According to r²SCAN+rVV10, cubic AlAs(111)A on rhombohedral Sb2TeSe2(0001) has a dipole-induced potential shift at the interface of 0.11 eV. At the r²SCAN+rVV10 level, P42/mnm MgH2(101) on I41/amd NbBO4(110) shows a dipole-induced potential shift at the interface of -2.04 eV. At the r²SCAN+rVV10 level, antimonene on BiOBr (remark: unreliable, as it has next to no gap) shows an interface dipole (ID) of 0.033 eV. According to r²SCAN+rVV10, tetragonal Bi2O2Te(112) on tetragonal ZrO2(001) has a dipole-induced potential shift at the interface of -0.34 eV. According to r²SCAN+rVV10, marcasite-type NiSb2(010) on orthorhombic Gd3NbO7(100) has a dipole-induced potential shift at the interface of 2.31 eV. According to r²SCAN+rVV10, orthorhombic V2MoO8(010) on tetragonal BaTiO3(110) has a dipole-induced potential shift at the interface of 1.46 eV. According to r²SCAN+rVV10, tetragonal AlInP2(001) [zincblende (100)] on cubic GaAs(100), coincidence cell 2 has a dipole-induced energy shift at the interface of 0.15 eV. According to r²SCAN+rVV10, cubic GeTe(100) on rhombohedral ZrCl2(0001) has a dipole-induced potential shift at the interface of 0.13 eV. According to r²SCAN+rVV10, cubic ZrRu(100) on cubic In2O3(100) has a dipole-induced potential shift at the interface of -0.67 eV. According to r²SCAN+rVV10, orthorhombic Pd7Se4(010) on cubic MgTe2(100) has a dipole-induced potential shift at the interface of 0.48 eV. According to r²SCAN+rVV10, tetragonal CuAlSe2(110) on cubic SiGe(110) has a dipole-induced energy shift at the interface of -0.23 eV. According to r²SCAN+rVV10, tetragonal CdSnAs2(100) on tetragonal CdZnTe2(001) [zincblende (100)], coincidence cell 3 has a dipole-induced energy shift at the interface of -0.15 eV. At the r²SCAN+rVV10 level, F-43m SiGe(110) on F-43m AlP(110) shows a dipole-induced energy shift at the interface of 0.34 eV. According to r²SCAN+rVV10, C15 MgCu2(111) on hexagonal CaAgAs(10-10) has a dipole-induced potential shift at the interface of 0.79 eV. According to r²SCAN+rVV10, cubic ScPd3(110) on cubic InSb(110) has a dipole-induced potential shift at the interface of -0.13 eV. At the r²SCAN+rVV10 level, tetragonal CuAlSe2(101) on tetragonal ZnSnP2(101), coincidence cell 2 shows a dipole-induced energy shift at the interface of 0.09 eV. At the r²SCAN+rVV10 level, cubic C(100) on cubic MgSe2(100) shows a dipole-induced potential shift at the interface of 0.06 eV. According to r²SCAN+rVV10, monoclinic NbAs2(20-1) on monoclinic B4C(010) has a dipole-induced potential shift at the interface of 0.08 eV. According to r²SCAN+rVV10, cubic Ag3PO4(100) on tetragonal Pb2ZrTiO6(110) [perovskite (100)] has a dipole-induced potential shift at the interface of 0.37 eV. At the r²SCAN+rVV10 level, hexagonal PtSb(10-10) on hexagonal SrTa4O11(11-20) shows a dipole-induced potential shift at the interface of 0.05 eV. At the r²SCAN+rVV10 level, Fd-3m YPt2(110) on P-43m Cu3NbS4(110) shows a dipole-induced potential shift at the interface of -1.61 eV. At the r²SCAN+rVV10 level, SnSe2 on ZrSe3 shows an interface dipole (ID) of 0.095 eV. According to r²SCAN+rVV10, GeBi2Te4 on WSe2 has an interface dipole (ID) of 0.017 eV. At the r²SCAN+rVV10 level, MAX-phase Ti2AlN(0001) on monoclinic B4C(010) shows a dipole-induced potential shift at the interface of -0.32 eV. According to r²SCAN+rVV10, Pm-3m NiAl(110) on R-3m LaSb5O12(10-14) has a dipole-induced potential shift at the interface of -0.20 eV. According to r²SCAN+rVV10, tetragonal BaO2(001) on cubic ZnGa2O4(100) has a dipole-induced potential shift at the interface of -0.89 eV. According to r²SCAN+rVV10, P-3m1 Ta2C(01-11) on I-42d SiO2(100) has a dipole-induced potential shift at the interface of -0.38 eV. At the r²SCAN+rVV10 level, Cmcm ZrSi2(010) on I-42m Zr3GeO8(001) shows a dipole-induced potential shift at the interface of 1.15 eV. According to r²SCAN+rVV10, tetragonal ZnGeAs2(100) on tetragonal ZnSiAs2(100), coincidence cell 3 has a dipole-induced energy shift at the interface of -0.62 eV. According to r²SCAN+rVV10, cubic Si(110) on tetragonal CuAlS2(110), coincidence cell 2 has a dipole-induced energy shift at the interface of 0.29 eV. According to r²SCAN+rVV10, tetragonal BaSrTi2O6(110) [perovskite (100)] on orthorhombic BaCO3(101) has a dipole-induced potential shift at the interface of 1.41 eV. According to r²SCAN+rVV10, rhombohedral B(10-11) on orthorhombic Si2N2O(010) has a dipole-induced potential shift at the interface of 1.34 eV.